DFT results

derived from the Boltzmann equation for a metal (on r2SCAN's electron-phonon coupling, with PBEsol's spin-orbit correction) predicts that TaTi4C4 in I4/m, No. 87 has a density × phonon-limited electrical resistivity at 300 K of 213.2 μΩ cm g/cm³.
derived from the Boltzmann equation for a metal (on r2SCAN's electron-phonon coupling, with PBEsol's spin-orbit correction) predicts that La4GeTe3 in Cmmm, No. 65 has a density × phonon-limited electrical resistivity at 300 K of 234.1 μΩ cm g/cm³.